Simulation summary

non-crystalline InGaZnO4, Zn atom (bonded to 4 O; 2.99 Å from the defect) at an O vacancy holding one H (charge +1; as H on metal; the missing O was bonded to 2 In, 1 Ga and 1 Zn; nearest metals Ga at 1.7 Å, In at 2.4 Å, Zn at 2.6 Å, In at 2.8 Å and Zn at 3.2 Å)
functional: HSE06 on r2SCAN geometries
remark: such values missed their lab check; a learned potential made the glass
⁶⁷Zn quadrupole coupling C_Q (eQV_zz/h): 18.2 MHz